First-principles data

Q: What does DFT-PBE give for the (001) face of monoclinic NiRuSi2 [P21, #4] (13.7 Å film)?
A: The work function is 4.5 eV.

Q: What does DFT-PBEsol give for the (001) surface of ScGe [Cmcm] (5.6 Å film)?
A: The work function is 3.7 eV.

Q: What does PBE+D3(BJ) give for a two-dimensional structure of hexagonal niobium disulfide [P63/mmc, #194] (3 layers)?
A: The work function is 6.1 eV.

Task: estimate the DFT-PBEsol result for a slab cut parallel to the (0001) plane of copper (about 10 Å thick, with Au for the outermost Cu).
Answer: work function 5.0 eV

Q: What does DFT-PBEsol give for the (11-20) face of L11 CuNi (3.7 Å film)?
A: The work function is 4.6 eV.

Task: estimate the DFT-PBEsol result for a (100) film of RuCoGeSi (about 14 Å thick (on the ordered crystal's own axes)).
Answer: work function 4.4 eV

Q: What does PBE+D3(BJ) give for a two-dimensional structure of monoclinic MoReS4 [C2/m, #12] (1 layer)?
A: The work function is 4.5 eV.

Task: estimate the DFT-PBEsol result for the (100) face of orthorhombic platinum silicide (8.4 Å film).
Answer: work function 5.0 eV
Measurements on PtSi (Pnma) find a work function of 4.97 eV.

Q: What does DFT-PBE give for the (010) face of orthorhombic OSTi2 [Imm2, #44] (6.1 Å film)?
A: The work function is 3.5 eV.

Q: What does WC give for the (10-10) face of rhombohedral CuZn [R-3m, #166] (6.0 Å film)?
A: The work function is 4.3 eV.

Q: What does DFT-PBE give for a neutral Se-site vacancy (VSe) (next to 3 Sn) in a sheet of PbSe2SnTe (35-atom cell) (remark: doubtful)?
A: The work function is 5.2 eV.

Task: estimate the DFT (LDA) result for the (010) face of orthorhombic GeNi2Si [Pmc21, #26] (11.5 Å film).
Answer: work function 4.7 eV

Q: What does DFT-PBEsol give for the (001) face of monoclinic Al4MoTi [C2/m, #12] (12.1 Å film)?
A: The work function is 4.3 eV.

Q: What does DFT-PBEsol give for the (010) face of orthorhombic molybdenum diphosphide [Cmc21, #36] (16.7 Å film)?
A: The work function is 4.8 eV.

Task: estimate the DFT-r2SCAN result for the (11-20) face of trigonal CoCuNi [P3m1, #156] (4.9 Å film).
Answer: work function 4.4 eV

Q: What does DFT (LDA) give for the (100) surface of TiW3 [C2/m] (4.5 Å film)?
A: The work function is 4.6 eV.

Task: estimate the BLYP result for the (11-20) face of hexagonal IrRu [P-6m2, #187] (5.4 Å film).
Answer: work function 4.5 eV

Q: What does DFT-PBEsol give for the (100) face of tetragonal CuIn2PS2 [I-4m2, #119] (6.0 Å film) (remark: doubtful)?
A: The work function is 4.6 eV.

Q: What does DFT-PBEsol give for the (001) surface of β-ZrSi [Cmcm] (13.1 Å film)?
A: The work function is 3.6 eV.

Q: What does rSCAN give for the (001) face of fcc gold (10.2 Å film)?
A: The work function is 5.1 eV.
In the lab, it shows a work function of 5.47 eV (fcc, single crystal, (001) face).

Q: What does MS2 give for Bi on the Se site (BiSe) in a sheet of SSeW (25% Bi) (remark: doubtful)?
A: The work function is 4.6 eV.

Q: What does DFT-r2SCAN give for a slab cut parallel to the (001) plane of nickel germanide (about 12 Å thick, with Si for the outermost Ge)?
A: The work function is 4.3 eV.

Task: estimate the DFT-r2SCAN result for the (110) surface of Th3B2C3 [P2/m] (5.2 Å film).
Answer: work function 2.2 eV

Q: What does DFT (LDA) give for a two-dimensional structure of tetragonal Fe2SSe [P4mm, #99] (2 layers) (remark: doubtful)?
A: The work function is 5.1 eV.